Computed values

Formula; Symmetry; Theory; Remark; Result; lab value
VCo2; Immm; DFT-PBEsol; -; "calculated density 8.583 g/cc; average nearest-neighbor distance 2.465 Å; cell parameter a 2.495 Å; b-axis length 3.466 Å; unit-cell edge length c 7.554 Å; mean V-site bond distance (CN = 12) 2.493 Å"; -
Pb3Ge2HgTe6; C2/m; DFT-PBEsol; -; "calculated density 8.089 g/cc; average nearest-neighbor distance 3.019 Å; cell parameter a 19.22 Å; b-axis length 4.357 Å; unit-cell edge length c 8.719 Å; angle between the a and c axes of the conventional cell 103.0 °"; -
copper mercury aluminum telluride (CuHg2AlTe4); I-4; DFT-r2SCAN; -; "calculated density 6.685 g/cc; average nearest-neighbor distance 2.652 Å; cell parameter a 6.321 Å; unit-cell edge length c 12.46 Å; mean Te-site bond distance (CN = 4) 2.729 Å"; -
zirconium titanium niobium germanide (Zr4Ti3NbGe4); I-42m; DFT-r2SCAN; -; "calculated density 6.764 g/cc; average nearest-neighbor distance 2.740 Å; cell parameter a 5.409 Å; unit-cell edge length c 14.97 Å; average distance from Ti to its 8 nearest neighbors 2.714 Å; average distance from Nb to its 8 nearest neighbors 2.723 Å"; -
CaCdCu4; F-43m; DFT-r2SCAN; -; "calculated density 7.317 g/cc; average nearest-neighbor distance 2.671 Å; cell parameter a 7.174 Å; mean Cd-site bond distance (CN = 16) 3.006 Å"; -
SrCu2GeP; I4mm; DFT-r2SCAN; -; "calculated density 6.065 g/cc; average nearest-neighbor distance 2.588 Å; cell parameter a 4.159 Å; unit-cell edge length c 10.08 Å; mean Cu-site bond distance (CN = 4) 2.445 Å"; -
molybdenum germanide (MoGe); P213; DFT-PBEsol; -; "calculated density 9.271 g/cc; average nearest-neighbor distance 2.483 Å; cell parameter a 4.943 Å; mean Mo-site bond distance (CN = 13) 2.828 Å"; -
Mg2Cd2ZnSe5; I-4m2; DFT-r2SCAN; -; "calculated density 4.590 g/cc; average nearest-neighbor distance 2.568 Å; cell parameter a 4.212 Å; unit-cell edge length c 29.92 Å; mean Se-site bond distance (CN = 4) 2.585 Å"; -
intermetallic Y3Rh2Ag; P4/mmm; DFT-r2SCAN; -; "calculated density 7.557 g/cc; average nearest-neighbor distance 2.982 Å; cell parameter a 3.417 Å; unit-cell edge length c 10.93 Å; average Y-site bond length (first coordination sphere) 3.143 Å"; -
magnesium selenide (MgSe); R3m; DFT-r2SCAN; -; "calculated density 3.275 g/cc; average nearest-neighbor distance 2.571 Å; cell parameter a 4.210 Å; unit-cell edge length c 30.71 Å; minimum pair distance r_min around Mg sites 2.569 Å"; MgSe (cubic): density = 4.2 g/cm³
intermetallic AuPd; Pmmn; DFT-r2SCAN; -; "calculated density 15.51 g/cc; average nearest-neighbor distance 2.779 Å; cell parameter a 2.865 Å; b-axis length 4.008 Å; unit-cell edge length c 5.659 Å; mean Pd-site bond distance (CN = 11) 2.831 Å"; -
intermetallic Mn2Bi; P4/nmm; DFT-PBEsol; not the ground state; "calculated density 10.51 g/cc; average nearest-neighbor distance 2.633 Å; cell parameter a 3.953 Å; unit-cell edge length c 6.451 Å; mean Bi-site bond distance (CN = 9) 2.806 Å"; -
ZrAuIn; P63mc; DFT-r2SCAN; -; "calculated density 10.58 g/cc; average nearest-neighbor distance 2.785 Å; cell parameter a 4.592 Å; unit-cell edge length c 6.926 Å; mean In-site bond distance (CN = 10) 3.000 Å"; -
hcp Sn; -; DFT-PBEsol; -; "calculated density 7.536 g/cc; average nearest-neighbor distance 3.311 Å; cell parameter a 3.354 Å; unit-cell edge length c 5.371 Å; mean Sn-site bond distance (CN = 12) 3.332 Å"; Sn (β (white), I41/amd): density = 7.29 g/cm³ (293 K)
Lu3ScTe3O4; Amm2; DFT-r2SCAN; -; "calculated density 8.066 g/cc; average nearest-neighbor distance 2.371 Å; cell parameter a 8.747 Å; b-axis length 3.813 Å; unit-cell edge length c 12.55 Å; average Te-site bond length (first coordination sphere) 3.346 Å"; -
lanthanum yttrium scandium oxide (La2YScO6); P1; DFT-HSE06; -; "calculated density 5.414 g/cc; average nearest-neighbor distance 2.192 Å; cell parameter a 6.768 Å; b-axis length 6.777 Å; unit-cell edge length c 6.807 Å; average distance from Y to its 6 nearest neighbors 2.309 Å"; -
TaIrCu4; F-43m; DFT-r2SCAN; -; "calculated density 13.83 g/cc; average nearest-neighbor distance 2.502 Å; cell parameter a 6.703 Å; mean Ir-site bond distance (CN = 16) 2.809 Å"; -
FeCoNi; I4mm; DFT-PBEsol; -; "calculated density 8.987 g/cc; average nearest-neighbor distance 2.451 Å; cell parameter a 2.455 Å; unit-cell edge length c 10.63 Å; mean Co-site bond distance (CN = 12) 2.469 Å"; -
calcium mercury zinc sulfide (CaHg2ZnS4); P3m1; DFT-r2SCAN; -; "calculated density 5.165 g/cc; average nearest-neighbor distance 2.497 Å; cell parameter a 4.145 Å; unit-cell edge length c 13.72 Å; mean Ca-site bond distance (CN = 4) 2.659 Å"; -
MgGeS2; P63mc; r2SCAN+rVV10; -; "calculated density 2.958 g/cc; average nearest-neighbor distance 2.461 Å; cell parameter a 3.834 Å; unit-cell edge length c 14.21 Å; mean Ge-site bond distance (CN = 3) 2.552 Å"; -
scandium titanium ruthenium nitride (ScTi2RuN); I4/mcm; DFT-r2SCAN; -; "calculated density 5.959 g/cc; average nearest-neighbor distance 2.220 Å; cell parameter a 5.649 Å; unit-cell edge length c 8.934 Å; mean Ru-site bond distance (CN = 8) 2.751 Å"; -
indium gallium antimonide (In4GaSb5); Imm2; DFT-r2SCAN; -; "calculated density 5.577 g/cc; average nearest-neighbor distance 2.767 Å; cell parameter a 4.577 Å; b-axis length 22.89 Å; unit-cell edge length c 6.468 Å; mean Sb-site bond distance (CN = 4) 2.804 Å"; -
Cd3S2Se; Cmc21; DFT-PBEsol; -; "calculated density 5.154 g/cc; unit-cell edge length c 6.810 Å; mean Cd-site bond distance (CN = 4) 2.560 Å"; -
intermetallic CaTi2Au3; P4/mmm; DFT-PBEsol; -; "calculated density 10.80 g/cc; average nearest-neighbor distance 2.820 Å; cell parameter a 3.328 Å; unit-cell edge length c 10.09 Å; average Au-site bond length (first coordination sphere) 2.891 Å"; -
tin zinc telluride (SnZnTe2); R3m; rev-vdW-DF2; -; "calculated density 5.505 g/cc; average nearest-neighbor distance 2.718 Å; cell parameter a 4.281 Å; unit-cell edge length c 25.04 Å; mean Te-site bond distance (CN = 3) 2.765 Å"; -
intermetallic NiAu2Zn; P4mm; DFT-r2SCAN; -; "calculated density 14.69 g/cc; average nearest-neighbor distance 2.572 Å"; -
LaZnPN; R3m; DFT-r2SCAN; -; "calculated density 5.231 g/cc; average nearest-neighbor distance 2.168 Å; cell parameter a 3.954 Å; unit-cell edge length c 17.54 Å; mean P-site bond distance (CN = 3) 2.456 Å"; -
K2ScSbTe3S; Pm; DFT-r2SCAN; -; "calculated density 4.271 g/cc; average nearest-neighbor distance 2.951 Å; cell parameter a 7.590 Å; b-axis length 4.234 Å; unit-cell edge length c 8.325 Å; angle between the a and c axes of the conventional cell 106.5 °"; -
intermetallic Y2CuIn; Fm-3m; DFT-r2SCAN; -; "calculated density 6.130 g/cc; average nearest-neighbor distance 3.153 Å; cell parameter a 7.281 Å; mean In-site bond distance (CN = 8) 3.153 Å"; -
RbIBr2; R-3m; DFT-r2SCAN; -; "calculated density 2.825 g/cc; average nearest-neighbor distance 2.917 Å; cell parameter a 5.589 Å; unit-cell edge length c 24.26 Å; mean Rb-site bond distance (CN = 6) 3.485 Å"; RbIBr2 (orthorhombic, Pnma): density = 3.84 g/cm³
lanthanum copper selenide (LaCuSe2); R-3m; DFT-HSE06; -; "calculated density 4.437 g/cc; average nearest-neighbor distance 2.450 Å; cell parameter a 4.566 Å; unit-cell edge length c 22.41 Å; mean La-site bond distance (CN = 6) 3.021 Å"; LaCuSe2 (monoclinic, P21/c): density = 6.65 g/cm³ (X-ray)
TaNi6Cd; P4/mmm; DFT-r2SCAN; -; "calculated density 10.98 g/cc; average nearest-neighbor distance 2.549 Å; cell parameter a 3.662 Å; unit-cell edge length c 7.280 Å; mean Cd-site bond distance (CN = 12) 2.616 Å"; -